First-principles data

Formula, Symmetry, System, Method, Result, measured
cubic Sr4Ga10Sn13, "I-43m, no. 217", -, DFT (PBEsol), average volume per atom 27.6 Å^3/atom, -
type-I clathrate Sn, Pm-3n, -, HSE06 hybrid DFT, theoretical band gap 1.29 eV, "Sn (α): band gap 0.0 eV (0 K, direct)"
orthorhombic Zr2NbO2N3, "Cmc2_1, no. 36", -, "Meep, on r2SCAN with the gap of HSE06", wire-grid polarizer extinction ratio at 248 nm 29.3 dB; WGP transmission T (λ = 248 nm) 46 %, -
trigonal SnGe5O12, "P-31m, no. 162", -, r2SCAN meta-GGA, crystal density 6.47 g cm⁻³; energy above the convex hull of competing phases 72 meV per atom; atomization energy per atom 4.91 eV per atom, -
tetragonal AgCuCdSiSe4, "I-4, no. 82", (110) face, r2SCAN meta-GGA, surface energy γ 0.49 J m-2, -
hexagonal CaCu2Au3, "P6/mmm, no. 191", -, r2SCAN meta-GGA, enthalpy of formation -0.35 eV per atom, -
orthorhombic Sc3Ga5, "Pnma, no. 62", -, r2SCAN meta-GGA, spectral width of the hyperbolic region 0.00 eV; metric chroma (C*) 4; L* 80; a* (CIE 1976 L*a*b*) -1; b* 4; minimum plasma energy over polarizations 2.54 eV, -
Pd5AgHg2, P4/mmm, (001) surface, r2SCAN meta-GGA, surface energy γ 1.43 J m-2, -
monoclinic Ba3Sr2Ge2N6, "C2/c, no. 15", -, HSE06 hybrid DFT, average volume per atom 18.7 Å^3/atom, -
trigonal In2SnSe3, "P-3m1, no. 164", -, r2SCAN+rVV10, difference in %R between polarizations (λ = 633 nm) 2 points; a* minus b* in the CIE L*a*b* colour space 6.0, -
cubic TaMo3, "Fm-3m, no. 225", spin-orbit: if heavy, "the Boltzmann equation for a metal (on r2SCAN's electron-phonon coupling, with PBEsol's spin-orbit correction)", "intrinsic (phonon-limited) resistivity ρ at 300 K 6.33 uOhm cm; phonon-limited resistivity at 300 K along the most conductive direction (r2SCAN, with any spin-orbit correction) 6.33 uOhm cm; resistivity anisotropy ρ_max/ρ_min (r2SCAN, with any spin-orbit correction) 1.00; conduction-electron mean free path at 300 K calculated with r2SCAN plus any correction for spin-orbit interaction 14.4 nm; r2SCAN Drude scattering time τ of electrons at 300 K, including any SOC correction 15.3 fs; electrical resistivity of a square nanowire 8 nm wide at 300 K (r2SCAN, with any SOC correction) 17.4 uOhm cm", -
monoclinic Li2ZnNi2TiO6, "C2/m, no. 12", -, r2SCAN meta-GGA, magnetic moment 0.00 μB/atom, -